A chemically disordered alloy of MgₓZn₁₋ₓSiN₂ (x = 0.875) [#33] was studied in hybrid DFT (HSE06), where its calculated energy band gap equals 5.39 eV.
The (21-34) surface of La6MoO12 [R-3] (ending in 2 O over La6MoO8, from the bulk band edges) was studied in DFT (r2SCAN), where its ionization potential (IP) equals 5.07 eV.
A Cr atom occupying a Zn lattice site (CrZn) in ZnCdSe₂ [#156] was studied in r²SCAN+rVV10 with HSE06 band edges, where its zero-phonon line energy E_ZPL for capture of an electron by the defect with charge +1 equals 1.23 eV, its Franck–Condon shift for electron capture at charge +1 equals 0.27 eV, its mean phonon energy ħω for electron capture at q = +1 equals 21 meV, its lower bound on the HR factor for electron capture at charge +1 equals 12.8, its classical CC-diagram barrier to nonradiative electron trapping by a defect of charge +1 equals 0.84 eV and its peak emission energy E_em for electron capture at charge +1 (if radiative) equals 0.96 eV.
Within hybrid DFT (HSE06), a chemically disordered alloy of MgₓZn₁₋ₓSe (x = 0.625) [#186] is found to have a calculated band gap with SOC of 3.06 eV and a calculated bowing parameter b of the energy gap of 0.30 eV.
Within r²SCAN+rVV10, PdSe₂Cl₂ [#12] is found to have a mean atomic volume of 22.5 Å³/atom.
the (110) ZrPN₃ surface [#15] (terminated by N over Zr) was studied in DFT (r2SCAN), where its position of filled surface states above the valence band edge equals 0.30 eV and its tensile surface stress τ averaged over in-plane directions equals 2.9 N/m.
Within hybrid DFT (HSE06), a Nb atom occupying a Ti lattice site (NbTi) in TiSrSiO₅ [#15] (remark: further charges may be stable) is found to have an ε(+/0) − E_v of 3.79 eV and a donor ionization energy (+/0) of 0.73 eV.
Within DFT (r2SCAN), the (100) L12-ordered Au₃Cu surface (terminated by a half layer of Au over CuAu) is found to have a work function of 4.93 eV.